Calculated properties

orthorhombic FeLaO3 in #74, ε_biax = +1.6% in the (001) plane by r²SCAN -> longest La–neighbour distance in the first coordination sphere 3.188 Å, relative change in the (001) interplanar spacing -1.082 %
monoclinic La5Nb2O12 in #12, under uniaxial strain of +1.5% in the [100] direction by r²SCAN -> longest La–neighbour distance in the first coordination sphere 2.562 Å, average transverse strain -0.482 %
LaCe2In2 in Imm2, -0.8% uniaxial strain along [100] by GGA-PBEsol -> longest La–neighbour distance in the first coordination sphere 3.851 Å, average transverse strain 0.347 %
orthorhombic Cl5La3O4Ti in #62, ε_biax = -3% in the (100) plane by HSE -> longest La–neighbour distance in the first coordination sphere 2.270 Å, relative change in the (100) interplanar spacing 3.448 %
orthorhombic Ir3La4Zn in #25, under uniaxial strain of +1.5% in the [100] direction by r²SCAN -> longest La–neighbour distance in the first coordination sphere 3.397 Å, average transverse strain -0.555 %
orthorhombic La2NiSb in #62, under uniaxial strain of -1% in the [001] direction by r²SCAN -> longest La–neighbour distance in the first coordination sphere 3.003 Å, average transverse strain 0.288 %
La2Pd2Ag in Cmmm, -2% biaxial strain in the (001) plane by r²SCAN -> longest La–neighbour distance in the first coordination sphere 3.442 Å, relative change in the (001) interplanar spacing 1.960 %
orthorhombic BiCoLa4Sb in #38, under uniaxial strain of +3% in the [100] direction by r²SCAN -> longest La–neighbour distance in the first coordination sphere 2.936 Å, average transverse strain -0.597 %
monoclinic Ag5LaSe4 in #12, ε_biax = +0.8% in the (100) plane by r²SCAN -> longest La–neighbour distance in the first coordination sphere 3.083 Å, relative change in the (100) interplanar spacing -0.837 %
monoclinic AgAs2La2O in #12, under uniaxial strain of -0.8% in the [001] direction by HSE -> longest La–neighbour distance in the first coordination sphere 2.483 Å, average transverse strain 0.258 %
monoclinic LaMoN3 in #11, ε_biax = +1% in the (001) plane by HSE -> longest La–neighbour distance in the first coordination sphere 2.547 Å
orthorhombic LaNi in #63, ε_biax = +2% in the (001) plane by r²SCAN -> longest La–neighbour distance in the first coordination sphere 3.328 Å, relative change in the (001) interplanar spacing -2.521 %
orthorhombic Ag3La4Pd in #25, ε_biax = -1.5% in the (001) plane by r²SCAN -> longest La–neighbour distance in the first coordination sphere 3.461 Å, relative change in the (001) interplanar spacing 2.188 %
monoclinic La7O12Y in #6, ε_biax = +1.6% in the (001) plane by HSE -> longest La–neighbour distance in the first coordination sphere 2.805 Å, relative change in the (001) interplanar spacing -1.091 %
monoclinic Ba2LaO6Ta in #12, under uniaxial strain of +1% in the [100] direction by r²SCAN -> longest La–neighbour distance in the first coordination sphere 2.403 Å, average transverse strain -0.291 %
LaYO3 in Imma, +1% biaxial strain in the (100) plane by HSE -> longest La–neighbour distance in the first coordination sphere 2.465 Å, relative change in the (100) interplanar spacing -0.798 %
La4RhAg3 in Pmm2, -1.5% biaxial strain in the (100) plane by r²SCAN -> longest La–neighbour distance in the first coordination sphere 3.359 Å, relative change in the (100) interplanar spacing 2.047 %
orthorhombic CoLaO3 in #74, pressure: 6 GPa by GGA-PBEsol -> longest La–neighbour distance in the first coordination sphere 2.478 Å, ΔV/V -2.929 %
monoclinic AgCoLa2 in #11, under uniaxial strain of +1.5% in the [010] direction by r²SCAN -> longest La–neighbour distance in the first coordination sphere 3.005 Å
orthorhombic Au4La2Pd3 in #69, ε_biax = -1% in the (100) plane by r²SCAN -> longest La–neighbour distance in the first coordination sphere 3.617 Å, relative change in the (100) interplanar spacing 0.865 %
monoclinic La8P4SSe2 in #12, under uniaxial strain of -0.8% in the [010] direction by r²SCAN -> longest La–neighbour distance in the first coordination sphere 3.044 Å, average transverse strain 0.118 %
monoclinic IrLa4S2Se in #10, under uniaxial strain of -2.4% in the [001] direction by r²SCAN -> longest La–neighbour distance in the first coordination sphere 3.085 Å, average transverse strain 0.696 %
monoclinic GeLa6S2Te3 in #12, under uniaxial strain of +2.4% in the [010] direction by r²SCAN -> longest La–neighbour distance in the first coordination sphere 3.297 Å, average transverse strain -0.730 %
monoclinic Al3LaPd4 in #12, ε_biax = -1% in the (0001) plane by r²SCAN -> longest La–neighbour distance in the first coordination sphere 3.151 Å, relative change in the (0001) interplanar spacing 1.050 %
orthorhombic ordered LaGe0.25Si0.75 in #25, ε_biax = -0.75% in the (001) plane by r²SCAN -> longest La–neighbour distance in the first coordination sphere 3.330 Å, relative change in the (001) interplanar spacing 0.437 %
La3FeAl2O9 in Cmmm, +0.8% uniaxial strain along [010] by r²SCAN -> longest La–neighbour distance in the first coordination sphere 2.784 Å, average transverse strain -0.183 %
orthorhombic CuLa2O4 in #64, ε_biax = +3% in the (001) plane by r²SCAN -> longest La–neighbour distance in the first coordination sphere 2.814 Å, relative change in the (001) interplanar spacing -3.469 %